bare (0001) face of ruthenium, reaction [C5H14NSi]* + HfCp(NMe2)3 → NMe2* + [C5H14NSi]Hf(C5H5)(NMe2)2* (HfCp(NMe2)3 = (cyclopentadienyl)tris(dimethylamido)hafnium) at a full inhibitor layer of (dimethylamino)trimethylsilane (bound by SiMe3(NMe2) → SiC5H14N* + ½ H2; 1.9 per nm²), 1.57 nm² supercell / optB88-vdW//r2SCAN+rVV10 (remark: not checked against measurements; from a constrained structure, not a true saddle) / energy of the transition state with respect to the separated reactants 2.25 eV / reaction barrier from the adsorbed state 2.80 eV
gas-phase dissociative ionization e⁻ + PH2(OMe) → PH(OMe)⁺ + H + 2 e⁻ / PBE0-D3(BJ)//ωB97X-D3(BJ) (remark: not checked against measurements) / thermodynamic threshold (T = 0 K) 11.17 eV